WC gives the (100) surface of Au2AgIn2 in Pmmn (9.2 Å film) an electronic DOS in a window of about ±0.2 eV centered on the Fermi energy of 0.340 states/eV per atom.

MS0 gives a (101) slab of Ca5Mg4Al in P4/mmm (7.6 Å thick layer) a WF of 2.8 eV.